1. MgSc3Au2 (space group Pmc21), Pb substituting for Mg, 1 in 4: HSEsol density of states within about 0.4 eV of the Fermi energy 0.437 states/eV per atom
2. PtPd3Bi8 (space group R-3), Ag substituting for Bi (next to 1 Bi and 3 Pd), 1 in 16: r2SCAN meta-GGA density of states within about 0.4 eV of the Fermi energy 0.438 states/eV per atom
3. Hf2Ta2C3N (space group Pmmm), neutral missing Hf atom (next to 4 C and 2 N), 32-atom cell: MS1 density of states within about 0.4 eV of the Fermi energy 0.189 states/eV per atom
4. Y5ScAl4 (space group P4/mmm), neutral Y-on-Al antisite (site 2 of 2), 40-atom cell: DFT (PBEsol) density of states within about 0.4 eV of the Fermi energy 0.770 states/eV per atom
5. TiPd9Te2 (space group P4/mmm), neutral missing Te atom, 24-atom cell: HSE06 hybrid DFT density of states within about 0.4 eV of the Fermi energy 0.510 states/eV per atom
6. Y3PdZn2 (space group P4/mmm), neutral N interstitial, 24-atom cell: DFT (PBEsol) density of states within about 0.4 eV of the Fermi energy 0.644 states/eV per atom
7. B8 aluminum arsenide, Cu atom occupying an Al lattice site, 16.7% Cu: r2SCAN meta-GGA density of states within about 0.4 eV of the Fermi energy 0.345 states/eV per atom
8. Ta2Se (space group P4/nmm): HSE06+D3(BJ) density of states within about 0.4 eV of the Fermi energy 0.389 states/eV per atom